DFT results

PBEsol run on ZrNb2Pt (Ama2) (remark: doubtful) finished: energy of mixing ΔE_mix (reference states: Nb3Pt and Zr3Pt, both in space group Pm-3n) = -6.678 meV/atom